a-InGaZnO4 (cooling rate 270 K/ps), O atom (of a hydroxyl; neighbours Ga at 1.89 Å (which has 5 O), In at 2.27 Å (6 O), Ga at 2.31 Å (5 O); H at 1.002 Å; 1.0 Å from the defect) at interstitial H (charge +1; as a hydroxyl; nearest metals Ga at 2.5 Å, Ga at 2.6 Å, Ga at 2.7 Å, In at 2.8 Å and Zn at 2.8 Å), broadened by 1 eV, energy scale aligned to the experimental peak of ZnO / r²SCAN with half a core hole (remark: not checked against measurements; a learned potential made the glass) / peak absorption cross section at the oxygen K edge (1st peak out of 2): 0.94 Mb / O K-edge XAS peak cross-section (peak 2 of 2): 1.69 Mb
a-InZnO (In:Zn = 5:1), O atom (neighbours In at 2.04 Å (which has 5 O), In at 2.12 Å (5 O), In at 2.27 Å (6 O), Zn at 2.35 Å (5 O); 2.58 Å from the defect) at an O vacancy (charge +2; the missing O was bonded to 3 In and 1 Zn; nearest metals Zn at 2.1 Å, In at 2.4 Å, In at 2.5 Å, In at 2.6 Å and In at 3.1 Å), broadened by 1 eV, energy scale aligned to the experimental peak of ZnO / r²SCAN with half a core hole (remark: not checked against measurements; a learned potential made the glass) / peak absorption cross section at the oxygen K edge (1st peak out of 3): 1.27 Mb / O K-edge XAS peak cross-section (peak 2 of 3): 0.87 Mb / photoabsorption cross-section σ at the 3rd of 3 O K-edge peaks: 0.80 Mb
In-Ga-Zn oxide (amorphous, 1:4:1 metal atomic ratio), O atom (neighbours Ga at 1.89 Å (which has 4 O), In at 2.11 Å (5 O), Ga at 2.16 Å (5 O), In at 2.21 Å (6 O)), defect-free quenched configuration #2, spectral broadening 1 eV, measured ZnO peak used as the energy calibration standard / r²SCAN with half a core hole (remark: not checked against measurements; a learned potential made the glass) / peak absorption cross section at the oxygen K edge (1st peak out of 3): 0.97 Mb / O K-edge XAS peak cross-section (peak 2 of 3): 1.09 Mb / photoabsorption cross-section σ at the 3rd of 3 O K-edge peaks: 0.47 Mb
amorphous In-Ga oxide (In:Ga = 1:5), O atom (neighbours Ga at 1.87 Å (which has 5 O), Ga at 1.96 Å (5 O), Ga at 1.99 Å (5 O)), defect-free, quenched sample 4, 1 eV broadening, energy scale calibrated to ZnO's measured peak / r²SCAN with half a core hole (remark: not checked against measurements; a learned potential made the glass) / peak absorption cross section at the oxygen K edge (1st peak out of 3): 1.36 Mb / O K-edge XAS peak cross-section (peak 2 of 3): 1.09 Mb / photoabsorption cross-section σ at the 3rd of 3 O K-edge peaks: 0.48 Mb
amorphous In-Ga-Zn oxide (In:Ga:Zn = 3:2:1), O atom (neighbours Ga at 1.86 Å (which has 4 O), Zn at 1.99 Å (4 O), In at 2.04 Å (4 O)), defect-free, quenched sample 5, 1 eV broadening, energy scale calibrated to ZnO's measured peak / r²SCAN with a full core hole (remark: not checked against measurements; a learned potential made the glass) / peak absorption cross section at the oxygen K edge (1st peak out of 4): 0.92 Mb / O K-edge XAS peak cross-section (peak 2 of 4): 0.87 Mb / photoabsorption cross-section σ at the 3rd of 4 O K-edge peaks: 0.48 Mb / peak absorption cross section σ_peak at the oxygen K edge (4th peak out of 4): 0.41 Mb